Calculated properties

crystal  symmetry  method  result
RbPaOSe2  #11  r²SCAN+rVV10  shortest Pa–O distance 1.85 Å; shortest Rb–O distance 2.81 Å; shortest Pa–Se distance 2.82 Å
lanthanum rhodium iridium boride LaRhIr2B  #123  DFT (r2SCAN)  shortest Ir–B distance 2.12 Å; shortest Rh–B distance 2.17 Å; shortest La–Rh distance 3.00 Å
SrMnGa2Ge  P4/mmm  DFT (r2SCAN)  shortest Mn–Ge distance 2.35 Å; shortest Mn–Ga distance 2.36 Å; shortest Sr–Ga distance 3.33 Å
V4ZnC2P  P-6m2  DFT (r2SCAN)  shortest V–C distance 2.00 Å; shortest V–P distance 2.38 Å; shortest V–Zn distance 2.73 Å
Na3AgPu2Se6  C2/m  r²SCAN+rVV10  shortest Pu–Se distance 2.82 Å; shortest Ag–Se distance 2.91 Å; shortest Na–Se distance 2.92 Å
Zn2(BO3)Br  #167  DFT (r2SCAN)  shortest B–O distance 1.37 Å; shortest Zn–O distance 1.94 Å; shortest Zn–Br distance 2.42 Å
sodium chromium vanadium telluride Na3CrV2Te6  #12  r²SCAN+rVV10  shortest V–Te distance 2.73 Å; shortest Cr–Te distance 2.74 Å; shortest Na–Te distance 3.14 Å
niobium sulfide Nb3S4  #12  DFT (r2SCAN)  shortest Nb–S distance 2.45 Å
C9H16ClCuNO8  #2  r²SCAN+rVV10  shortest H–O distance 0.97 Å; shortest H–C distance 1.08 Å; shortest C–O distance 1.24 Å; shortest N–C distance 1.35 Å; shortest Cu–O distance 1.94 Å; shortest H–Cl distance 2.05 Å
C32H26O8  P-1  r²SCAN+rVV10  shortest H–O distance 1.00 Å; shortest C–H distance 1.08 Å; shortest C–O distance 1.23 Å; C–C nearest-neighbor distance 1.37 Å
intermetallic YGa2Al  #62  DFT (r2SCAN)  Ga–Ga nearest-neighbor distance 2.42 Å; shortest Ga–Al distance 2.54 Å; shortest Y–Ga distance 2.98 Å
intermetallic Ca4CuAu3  #25  DFT (r2SCAN)  shortest Cu–Au distance 2.65 Å; Au–Au nearest-neighbor distance 2.87 Å; shortest Ca–Cu distance 3.01 Å; shortest Ca–Au distance 3.03 Å
CaIr5Zn7  Imm2  DFT (r2SCAN)  shortest Ir–Zn distance 2.54 Å; shortest Ca–Zn distance 2.82 Å
Li2Hg2TeO6  C2/m  DFT (r2SCAN)  shortest Te–O distance 1.87 Å; shortest Hg–O distance 2.03 Å; shortest Li–O distance 2.06 Å
Fe2ZrI8  C2/m  r²SCAN+U+rVV10  shortest Fe–I distance 2.63 Å; shortest Zr–I distance 2.80 Å
thallium uranium vanadium selenide Tl3U2VSe6  #12  r²SCAN+rVV10  shortest V–Se distance 2.72 Å; shortest U–Se distance 2.86 Å; shortest Tl–Se distance 3.26 Å
intermetallic SrScMgPt2  #119  DFT (r2SCAN)  Pt–Pt nearest-neighbor distance 2.69 Å; shortest Mg–Pt distance 2.71 Å; shortest Sc–Pt distance 2.71 Å; shortest Sr–Pt distance 3.36 Å
potassium neodymium terbium selenide K2NdTbSe4  #10  r²SCAN+rVV10  shortest Tb–Se distance 2.89 Å; shortest Nd–Se distance 2.96 Å; shortest K–Se distance 3.26 Å
intermetallic MgPtGa4  #63  DFT (r2SCAN)  shortest Pt–Ga distance 2.51 Å; Ga–Ga nearest-neighbor distance 2.59 Å; shortest Mg–Ga distance 2.69 Å
W2O2Te3Se4Cl8  #9  r²SCAN+U+rVV10  shortest W–O distance 1.75 Å; shortest W–Cl distance 2.35 Å; shortest Te–Se distance 2.49 Å
C13H14N2O3S  #2  r²SCAN+rVV10  shortest C–S distance 1.69 Å
intermetallic LaNi2Al  #51  DFT (r2SCAN)  shortest Ni–Al distance 2.41 Å; shortest La–Ni distance 2.80 Å
Cu2NiTi3(PO4)6  #1  r²SCAN+U  shortest P–O distance 1.48 Å; shortest Ti–O distance 1.85 Å; shortest Cu–O distance 1.97 Å; shortest Ni–O distance 1.97 Å
KNiPO4  Pna21  r²SCAN+U  shortest P–O distance 1.53 Å; shortest Ni–O distance 1.98 Å; shortest K–O distance 2.62 Å
bismuth indium niobium oxide Bi2InNbO7  #74  DFT (r2SCAN)  shortest Nb–O distance 1.96 Å; shortest In–O distance 2.15 Å; shortest Bi–O distance 2.27 Å
RbSrFe2Br8  P1  r²SCAN+U+rVV10  shortest Fe–Br distance 2.32 Å; shortest Sr–Br distance 3.01 Å; shortest Rb–Br distance 3.39 Å
intermetallic In5Bi  #65  DFT (r2SCAN)  In–In nearest-neighbor distance 3.27 Å; shortest In–Bi distance 3.32 Å
TaNi2Te2  Pnma  r²SCAN+rVV10  Ni–Ni nearest-neighbor distance 2.38 Å; shortest Ni–Te distance 2.50 Å; shortest Ni–Ta distance 2.69 Å
Cu2FeAsO6  #1  r²SCAN+U  shortest As–O distance 1.80 Å; shortest Cu–O distance 1.91 Å; shortest Fe–O distance 1.93 Å
intermetallic SrMgZnIn2  #107  DFT (r2SCAN)  shortest Mg–Zn distance 2.65 Å; shortest Zn–In distance 2.82 Å; shortest Sr–Zn distance 3.47 Å
V2N (divanadium nitride)  #60  DFT (r2SCAN)  shortest V–N distance 1.98 Å
SbBr11  P-1  r²SCAN+rVV10  Br–Br nearest-neighbor distance 2.45 Å; shortest Sb–Br distance 2.54 Å